a-SiCN:H with 39 at.% H (modeled as Si36N22C28H54), reaction Si-C + CH3OH → Si-OCH3 + H-C of one molecule with one Si-C bond, representative scissile bond of 1.87 Å, attacked Si center bearing 1 N and 3 C, departing C bearing 2 H and 2 Si, angled 105°, 113° and 117° from that bond | r2SCAN+rVV10 (remark: this method missed its lab check on reaction energies; the glass is a bond-switching model) | ΔG of reaction at 25 °C, 1 bar per gas 0.83 eV | ΔG of reaction at 400 °C, 1 bar per gas 1.54 eV | ΔG of reaction at 900 °C, 1 bar per gas 2.44 eV
glassy SiO2, reaction Si-O + NH3 → Si-NH2 + H-O of one molecule with one Si-O bond, one site chosen for a low-lying TS, d(Si–O) = 1.63 Å, ∠Si–O–Si = 143°, 4 O on the attacked Si, 2 Si on the leaving O | r2SCAN+rVV10 (remark: this method missed its lab check on reaction energies; a learned potential made the glass) | ΔG of reaction at 25 °C, 1 bar per gas 0.17 eV | ΔG of reaction at 400 °C, 1 bar per gas 0.78 eV | ΔG of reaction at 900 °C, 1 bar per gas 1.53 eV
low-k organosilicate glass (SiCOH) with a 2:3 CH3:Si ratio (Si27C18O45H54 supercell), reaction Si-O + H2O → Si-OH + H-O of one molecule with one Si-O bond, attack at the Si of one SiO4 unit, 1.61 Å bond taken as typical, leaving O shared by 2 Si with a bridging angle of 145° | r2SCAN+rVV10 (remark: this method missed its lab check on reaction energies; the glass is a bond-switching model) | ΔG of reaction at 25 °C, 1 bar per gas 0.58 eV | ΔG of reaction at 400 °C, 1 bar per gas 1.19 eV | ΔG of reaction at 900 °C, 1 bar per gas 1.95 eV
amorphous organosilica (SiCOH) with a quarter of its siloxane linkages replaced by Si-CH2-Si (represented by Si32C16O48H32), reaction Si-O + H2 → Si-H + H-O of one molecule with one Si-O bond, attack at the Si of one SiO4 unit, 1.63 Å bond taken as typical, leaving O shared by 2 Si with a bridging angle of 144° | r2SCAN+rVV10 (remark: this method missed its lab check on reaction energies; the glass is a bond-switching model) | ΔG of reaction at 25 °C, 1 bar per gas 2.06 eV | ΔG of reaction at 400 °C, 1 bar per gas 2.53 eV | ΔG of reaction at 900 °C, 1 bar per gas 3.16 eV